First-principles data

Zr2NiPb [P21/m], on the lattice of Zr2NiGe by MACE-MPA-0 (machine-learned potential) → lowest optical phonon at the zone centre (negative if imaginary) 58.16 cm⁻¹
BaCdIn3 [#119], +2% uniaxial strain along [100] by SG4 → density of states within about 0.2 eV of the Fermi level 0.374 states/eV per atom
La2CuSi [#47], on the lattice of La2AgSi by WC → theoretical band gap 0.0 eV
SbSe5 [#10] by DFT-LDA → density of states within about 0.4 eV of the Fermi level 0.356 states/eV per atom, highest zone-centre vibration of the computed cell 201.2 cm⁻¹
TaTi3C2N2 [#123] by GGA-PBEsol → volume 10 Å³ per atom
Mg5CdZn2O8 [P4/mmm] by HSE → theoretical band gap 2.4 eV
Pd4AuSn [#12], -0.75% uniaxial strain along [001] by HSEsol → volume 16 Å³ per atom
BaMgBiH [#129] by r²SCAN → lowest optical phonon at the zone centre (negative if imaginary) 56.50 cm⁻¹